r2SCAN on HSE06 geometries run on alpha-alumina (#167), As-on-Al substitution (As_{Al}), charge +1, spin 1/2, about C3 symmetry, nucleus: Al with 6 O at 1.83 to 2.02 Å, 2.73 Å from the atom with the most spin (remark: this charge is never the stable one) finished: ²⁷Al CQ = 4.52 MHz, spin density integrated over the atom's Voronoi cell = -0.001 electrons
DFT-HSE06 run on wurtzite aluminum nitride (#186), P-on-N substitution (P_{N}), charge +3, spin 1/2, about C1 symmetry, nucleus: Al with 4 N at 1.87 to 2.01 Å, 3.06 Å from the atom with the most spin (remark: a lower, rearranged state exists) finished: ²⁷Al CQ = 10.8 MHz, electric field gradient asymmetry parameter = 0.15, spin density integrated over the atom's Voronoi cell = 0.007 electrons, PAW-sphere s spin population of the atom = 0.001 electrons, PAW-sphere p spin population of the atom = 0.004 electrons, Nd↑ − Nd↓ in the atom's PAW sphere = 0.001 electrons